Simulation summary

near-interface H interstitial at Al2O3 on In0.5Ga0.5As(110), 0.3 Å into the amorphous Al2O3 from interface 2, the lower (110) face of In0.5Ga0.5As against Al2O3, bonded to 1 As at charge +1, bonded to 1 Al + 1 Ga at charge -1 by r2SCAN (remark: one site in one model; shallow levels aren't counted) -> stable charge state across the In0.5Ga0.5As band gap 1 e